the Mg-Rh compound Mg2Rh [I4/mmm] was studied in RPBE (remark: not checked against measurements), where its product ρλ of resistivity and mean free path (constant mean free path, along a) equals 15.0 ×10⁻¹⁶ Ω m², its product ρλ of resistivity and mean free path (constant mean free path, along c) equals 11.2 ×10⁻¹⁶ Ω m² and its product ρλ of resistivity and mean free path (constant mean free path, averaged over directions) equals 13.5 ×10⁻¹⁶ Ω m².

the elementary step CNH* + * → NH* + C* on Ru(10-15) was studied in RPBE//rev-vdW-DF2, where its activation barrier from the adsorbed reactant equals 1.10 eV.

The reaction Cl* + H* → HCl(g) (recombinative desorption) at neighbouring atoms of two dimers in one row (Ge-Cl and Ge-H) on otherwise H-covered Ge(001)-2×1, strained by −3.0% in its plane (2.41 nm² cell) was studied in r2SCAN+rVV10 (remark: the saddle may be that of another motion), where its zero-point correction to the activation barrier equals -0.03 eV.

The C–C complex (C(i)–C(i)) in Si (charge -1, C2h symmetry, local vibrational mode: the 3rd highest of 5) was studied in RPBE at r2SCAN's lattice, where its harmonic wavenumber (64-site cell, one k-point) equals 728 cm-1.

Within r2SCAN+rVV10, polar o-Hf0.5Zr0.5O2 co-doped on the cation sublattice with La (6.25%) and Ta (6.25%) ((001) film, in-plane biaxial strain -2%, a single quasi-random Hf14Zr14La2Ta2O64 configuration) is found to have a volume per cation site of 33.24 Å³, a mean polar displacement of the anions from their fluorite sites of 0.292 Å and a mean in-plane stress (positive if tensile) of -9.4 GPa.

Within optB88-vdW//r2SCAN+rVV10, the reaction O-H* + MoOCl4 → O-MoCl4(OH)* on amorphous SiO2 film surface with an areal OH density of 4.1/nm² (1.45 nm² surface unit cell) (remark: not checked against measurements; one patch of a glass that a learned potential made; the product is barely a minimum; the slab has a lower form) is found to have a reaction energy (from the separated reactants to the adsorbed products) of -0.20 eV.

The reaction Si-H + HF → Si-F + H2 of one molecule with one Si-H bond in amorphous SiC:H dielectric whose H atomic fraction is 42% (represented by Si40C44H60) (at one 1.5 Å Si–H bond selected for a low product energy, attacked Si coordinated by 1 H and 3 C, leaving H by 1 Si) was studied in r2SCAN+rVV10 (remark: barely checked against measurements; the glass is a bond-switching model; probably about 0.2 eV too low, to judge by coupled cluster on molecules), where its transition-state energy (relative to the free gas and the empty glass) equals 1.03 eV and its activation barrier (from the molecule's lowest state beside the bond) equals 1.48 eV.

Within ωB97M-V//ωB97X-D3(BJ), OH⁻ loss from TaCl3(OH)⁻ to form TaCl3 in the gas phase (remark: not checked against measurements; spin-contaminated; a ground state's spin is unsure) is found to have a dissociation energy at 0 K of 4.76 eV.

Within r2SCAN+rVV10, one Ar atom in H-free a-SiO_xC_y with 9 at.% C (cell composition Si42C10O64) (at the top of the barrier for crossing a ring of 9 Si and 9 O at one periodic cell's bottleneck, centred 2.46 Å from the nearest atom of the undisturbed structure, closest gas–glass contact Ar–O 2.61 Å) (remark: the glass is a bond-switching model) is found to have a harmonic wavenumber of the guest with the glass held still (highest mode) of 210 cm-1 and a harmonic wavenumber of the guest with the glass held still (2nd highest mode) of 140 cm-1.

Within rev-vdW-DF2, scission of surface-bound Ir(CH2CCH2)(CO)3 into surface-bound Ir(CO)3 and CH2CCH2 on Ir(211) (remark: this method puts whole depositions too far uphill) is found to have a reaction energy (each species adsorbed separately) of -1.22 eV.

the aqueous equilibrium [Ga(H2O)6]³⁺ + C3H6NO2⁻ ⇌ [Ga(C3H6NO2)(H2O)4]²⁺ + 2 H2O (ligand, in any protonation state: L-alaninate) was studied in ωB97M-V/SMD//B3LYP-D4 with 12 explicit outer waters plus a DLPNO-CCSD(T) correction found without them (remark: the same calculation in ωB97M-V/SMD missed its lab check; the method's mean absolute error on like measurements is 2.3 log units), where its log10 of the binding constant at 25 °C equals 13.3.

the gas-phase dissociative ionization e⁻ + Ga(OEt)3 → Ga(OEt)2 + OEt⁺ (rearranged) + 2 e⁻ was studied in ωB97M-V//ωB97X-D3(BJ) (remark: not checked against measurements), where its thermochemical threshold energy at 0 K equals 9.97 eV.

Within r²SCAN, Y-doped polar orthorhombic ZrO2 (Pca2₁) with Y on 6.25% of cation sites and charge-compensating vacancies on 1.56% of O sites (ε = -1% (biaxial), (111) film, Zr30Y2O63 SQS supercell, uniform P reversal, spacer and polar layers trading places) (remark: the same calculation in r2SCAN+rVV10 missed its lab check; real films switch at far lower fields) is found to have an intrinsic coercive field from the path's steepest slope (forward) of 6.8 MV/cm and an intrinsic coercive field from the path's steepest slope (backward) of 5.1 MV/cm.

Within scalar-relativistic r2SCAN, an isolated pair of neutral Li and Te atoms (lowest electronic state found, spin-unrestricted) is found to have a net number of unpaired spins (0.8 Å apart) of 1, a net number of unpaired spins (0.9 Å apart) of 1, a net number of unpaired spins (1 Å apart) of 1, a net number of unpaired spins (1.1 Å apart) of 1, a net number of unpaired spins (1.2 Å apart) of 1 and a net number of unpaired spins (1.3 Å apart) of 1.

Within r2SCAN+rVV10//rev-vdW-DF2, the reaction Ta((CH3)3CN)(N(CH3)2)3(g) + 3 Al(CH3)3(g) → Al3Ta(s) + CH3C(CH2)CH3(g) + 3 CH3NCH2(g) + 5/4 C2H4(g) + HCN(g) + 3/2 H2(g) + 11/2 CH4(g) (remark: this method missed its lab check, putting depositions too far uphill) is found to have an electronic reaction energy of 4.15 eV, a reaction free energy with each gas at 1 bar (200 °C) of -1.73 eV, a reaction free energy with each gas at 1 bar (300 °C) of -2.82 eV and a reaction free energy with each gas at 1 bar (400 °C) of -3.90 eV.

The reaction Hf(NO3)4 → Hf(NO3)3* + NO3* on hydroxylated monoclinic ZrO2(-111), with 4.5 bridging OH per nm² (1.33 nm² cell, gas at 10 Pa) was studied in transition-state theory on ωB97M-V//r2SCAN+rVV10 (remark: r2SCAN+rVV10 missed its lab check on sticking probabilities; a higher saddle may lie on the way), where its log10 of the reverse rate constant in s⁻¹ (250 °C) equals 7.4.

Pca21-phase Hf0.5Zr0.5O2 with tin on 6.25% of its cation sites and charge-uncompensated vacancies on 3.12% of its O sites (zero external stress, random alloy modelled by one Hf15Zr15Sn2O62 SQS) was studied in HSE (remark: not checked against measurements), where its mean static permittivity (at fixed strain) equals 23.7, its mean optical permittivity equals 4.71, its static permittivity along the long axis a (at fixed strain) equals 21.1, its static permittivity along b (at fixed strain) equals 24.9 and its static permittivity along the polar axis c (at fixed strain) equals 25.2.

Within r²SCAN, C on Si's site in β-Si3N4 [P63/m] (charge 0, atom: N with 1 C at 1.52 Å and 2 Si at 1.76 to 1.77 Å, 1.5 Å from the defect) is found to have a Bader charge of N (ground state) of -1.82 e and a change in the Bader charge of N (from the perfect crystal) of 0.49 e.

Within r2SCAN-D4//ωB97X-D3(BJ), dissociative electron attachment to gas-phase ReO2Cl3 yielding ReO2Cl2⁻ + Cl (remark: not checked against measurements) is found to have a thermochemical threshold energy at 0 K of -0.36 eV.

a free-standing (01-12) film of 8 cation layers cut from α (corundum, R-3c) Al2O3 (indexed on a 4.8 × 4.8 × 13.0 Å cell, at -2% biaxial strain, bare) was studied in r2SCAN+rVV10 (remark: the same calculation in HSE06 missed its lab check; the k-mesh can miss a band edge), where its ionisation energy (from the bulk band edge, mean of both faces) equals 7.28 eV.

the Ge–Si bond oxidation reaction between Ge(SiH3)(OH)2-SiH3 (cluster representation of SiGe) and the aqueous H2O2/HCl system (3 further explicit waters, etchant at 1 mol/L, its parts already together, an alternative to the lowest path found, multistep oxidation) was studied in ωB97M-V/SMD//B3LYP-D4 (remark: this method missed its lab check; ωB97M-V's barriers for Ge and SiGe are far above those from measured etch rates), where its Gibbs energy barrier at 25 °C (largest rise from the reactants or any minimum reached first) equals 83.7 kJ/mol.

A Cl interstitial in Al-Hf compound Al3Hf [I4/mmm] (D0_22 structure) was studied in r²SCAN (remark: not checked against measurements; a host atom left its site as it relaxed; may not be converged with the cell's size), where its formation energy relative to that of Cl's most stable site (extreme Al-rich limit, where a native defect costs no energy) equals 1.57 eV, its formation energy relative to that of Cl's most stable site (extreme Hf-rich limit, where a native defect costs no energy) equals 1.91 eV and its formation energy relative to that of Cl's most stable site (chemical potentials midway between their two extremes) equals 1.50 eV.

H_i point defect near the interface of a-Al2O3 on a-In3GaZn2O8 (d = 2.5 Å from interface 1 into a-In3GaZn2O8, bonding: 1 O (q = +1), 1 O (q = -1)) was studied in HSE (remark: one site in one model; the H stays a proton, with its electrons on the stack's own atoms), where its net spin moment (charge state -1) equals 0.00 μB, its length of the H atom's shortest bond, to O (charge state -1) equals 0.977 Å and its intrinsic atomic orbital (IAO) charge of the H atom (charge state -1) equals 0.37 e.

Within ωB97X-D3(BJ), gaseous BMe2Et⁺ (doublet, cation of: ethyldimethylborane) is found to have a Hirshfeld spin population on the ethyl ligand of 0.63.